Calculated properties

- ScAlN2 in P3m1, (11-20) surface, 6.6 Å film: mBEEF electron affinity χ 2.16 eV
- MgCdZn3Te5 in R3m, (11-20) surface, 4.4 Å film: PBEsol electron affinity χ 3.14 eV